[HSE06] orthorhombic Cs2KTiF6 (space group #71), (001) surface, outermost layer KTiF4, subsurface F, from the bulk band edges: VBM depth below vacuum = 3.82 eV
[r2SCAN] cubic U4Tc7Si6 (space group #229), (110) surface, outermost layer 2 Tc, subsurface 2 Si: work function = 4.31 eV